Computed values

Calculations on Rb2CePmS4 (P2/m) with r2SCAN+rVV10 yield a net moment μ_net not counting the promethium 4f electrons of 1 μB per formula unit and a magnetization μ_0M (Pm-4f moments not included) of 0.050 T. Calculations on CsHfNaSe₃ (No. 63) with r2SCAN+rVV10 yield a DOS effective mass m_d* of the conduction band of 1.3 mₑ, a 300 K effective density of conduction-band states N_C of 3.9e+19 per cm³, an energy distance from the lowest conduction band to the next of 0.92 eV, an effective mass of holes of 1.1 mₑ, a m_dh* of 2.7 mₑ and an effective density of states in the valence band at 300 K of 1.1e+20 per cm³. Calculations on BrEu₂H₂I (No. 99) with r2SCAN+rVV10 yield a computed E_g^dir of 0.77 eV and a computed fundamental gap including spin–orbit effects of 0.50 eV. With r2SCAN, we obtain for AlCoFeGa (No. 47) a Fe-site V_zz of -3.12 ×10²¹ V/m², a Fe quadrupolar asymmetry parameter η_Q of 0.39, a Co-site V_zz of 2.17 ×10²¹ V/m², a Co quadrupolar asymmetry parameter η_Q of 0.62, an unsigned quadrupole coupling constant (QCC) of Co of 22.0 MHz and a max. NQR freq. (Co) of 4.53 MHz. Calculations on Nb2Se3S (P-6m2) with r2SCAN+rVV10 yield an average volume of niobium atoms by Bader partitioning of 13.6 Å³, an average volume of selenium atoms by Bader partitioning of 26.5 Å³ and an average volume of sulfur atoms by Bader partitioning of 24.6 Å³. Calculations on (NH4)(N3O4) (P21/c) with r2SCAN+rVV10 yield a N 2p orbital occupancy per atom of 2.7, a centre of gravity of the occupied N 2p states with respect to the top of the valence band of -5.94 eV, a H 1s orbital occupancy per atom of 0.5, a centre of gravity of the occupied H 1s states with respect to the top of the valence band of -6.97 eV, an O 2p orbital occupancy per atom of 4.4 and a centre of gravity of the occupied O 2p states with respect to the top of the valence band of -2.89 eV. With r2SCAN, we obtain for AlC₂SeTi₄ (No. 187) a Se 4p orbital occupancy per atom of 4.6 and a selenium 4p band centre (filled states only, Fermi level at zero) of -4.78 eV. Calculations on Ga₈Mg₂Rh (No. 123) with r2SCAN yield a plasma energy of 6.79 eV, a r.m.s. Fermi speed of 9.54 ×10⁵ m/s, an electrical resistivity times electron MFP of 10.7 ×10⁻¹⁶ Ω m², a lowest Drude plasma frequency of 5.85 eV, a plasma frequency along the direction where it is highest of 7.22 eV and a ρλ product along the best axis of 9.80 ×10⁻¹⁶ Ω m².